DFT results

Compound, Symmetry, System, Functional, Remark, Result, experiment
MoGeBi, Ama2, -, r2SCAN+rVV10, -, magnetic moment 0.0 μB per atom, -
CoInTeO5, P3, -, r2SCAN+U+rVV10, -, calculated band gap 0.7 eV, -
ZrB8, I4/mmm, -, r2SCAN, the magnetic order is undecided, magnetic moment 0.0 μB per atom, -
Sc2Nb3VN6, P63/mcm, -, PBEsol, -, shear modulus 189 GPa; Young's modulus 465 GPa, -
Zr6AlGe, P-6m2, -, r2SCAN, -, formation energy -0.3 eV per atom, -
Ti2ON2, Ibca, -, r2SCANh, -, calculated least direct gap 1.73 eV; density 4.48 g/cm³; energy above competing phases 65 meV/atom, -
CaMgRh2O5, Pnma, -, r2SCAN, -, formation energy -1.9 eV per atom, -
silicon(IV) oxide, I-43m, (110) surface, r2SCAN+rVV10, may be polar, surface energy 2.3 J/m², SiO2 (phase not stated): mean surface energy 0.287 J/m² (surface free energy in vacuo)
LaRuSiO5, R-3m, -, r2SCAN, -, density 6.10 g/cm³; energy above competing phases 281 meV/atom; cohesive energy 6.09 eV/atom; states at Fermi level 0.18 per eV per atom, -
Mn3CoSb5, C2/m, -, r2SCAN+rVV10, -, volume 21 Å³ per atom, -
Mg2(SO4)S, P212121, -, r2SCAN+rVV10, -, volume 13 Å³ per atom, -
Fe2AuAs, Pnma, -, r2SCAN+rVV10, the magnetic order is undecided, magnetic moment 1.3 μB per atom, -